First-principles data

transition-state theory on ωB97M-V//r2SCAN+rVV10 predicts that the reaction O-H* + SiMe2(C2H4CF3)(NMe2) → O-SiMe2(C2H4CF3)* + HNMe2 (SiMe2(C2H4CF3)(NMe2) = (dimethylamino)dimethyl(3,3,3-trifluoropropyl)silane) on amorphous SiO2 with 4.1 OH/nm² (A = 1.45 nm², P = 10 Pa) (remark: r2SCAN+rVV10 missed its lab check on sticking probabilities; one patch of a glass that a learned potential made; the saddle may be that of another motion; the slab has a lower form) has an Arrhenius activation energy Ea with the adsorbed state as initial state, T = 250 °C of 0.56 eV, a decadic logarithm of the rate coefficient in s⁻¹ for reaction out of the adsorbed state at 250 °C of 6.3, a base-10 logarithm of the reverse rate coefficient in s⁻¹ at 250 °C of 0.4 and a log10 of the reaction probability at 250 °C of -3.2.